First-principles data

We ran r2SCAN meta-GGA on an O atom (bonded to 2 In, 1 Ga and 1 Zn; to 1 In, 1 Ga and 2 Zn without the defect; 3.09 Å from the defect) at an O vacancy holding one H (charge -1; as H on metal; the missing O was bonded to 1 In and 2 Zn; nearest metals Zn at 1.2 Å, In at 1.9 Å, Zn at 2.1 Å, Ga at 3.1 Å and Zn at 3.7 Å) in low-density a-InGaZnO4 model with ρ = 5.53 g·cm⁻³ (remark: such values missed their lab check; a learned potential made the glass; metals trap two of the electrons, and in HSE06 such forms are almost never as stable as charge +1; includes a lasting rearrangement of the glass) and found that its ¹⁷O quadrupole coupling C_Q (eQV_zz/h) is -3.82 MHz and its quadrupolar asymmetry is 0.38.